DFT results

Ir3HfB4 [P63/m], (10-10) slab by the study of adsorption in HSE06+D4 (starting from r2SCAN's structures) → hydrogen adsorption energy E_ads at the HSE06-D4 level -0.94 eV, sulfur adsorption energy E_ads at the HSE06-D4 level -3.39 eV, HSE06+D4 adsorption energy difference (H minus S) 2.45 eV
CdAlSbTe [Pmn21], (100) surface, slab: large by the study of adsorption in HSE06+D4 (starting from r2SCAN+rVV10's structures) → hydrogen adsorption energy E_ads at the HSE06-D4 level 0.37 eV
BiTl3Te [P4/nmm], (112) slab, slab: large by the study of adsorption in HSE06+D4 (starting from r2SCAN's structures) → hydrogen adsorption energy E_ads at the HSE06-D4 level 0.33 eV
Ga4CdSb4Se [R3m], (11-20) slab by the study of adsorption in HSE06+D4 (starting from r2SCAN+rVV10's structures) (remark: at this coverage) → hydrogen adsorption energy E_ads at the HSE06-D4 level 0.80 eV